Calculated properties

According to transition-state theory on HSE06-D3(BJ)//r2SCAN+rVV10, bis(ethylbenzene)molybdenum adsorbed on a-HfO2 (6.7 OH/nm²) (cell footprint 1.19 nm²) (remark: not checked against measurements; crowded by its periodic images; one patch of a glass that a learned potential made) has an Arrhenius E_des for intact molecular desorption at 250 °C of 1.53 eV, a log10 of the first-order rate constant for molecular desorption in s⁻¹ at 150 °C of -0.5, a log10 of the first-order rate constant for molecular desorption in s⁻¹ at 250 °C of 3.1, a log10 of the first-order rate constant for molecular desorption in s⁻¹ at 350 °C of 5.4 and a log10 of the first-order rate constant for molecular desorption in s⁻¹ at 450 °C of 7.1.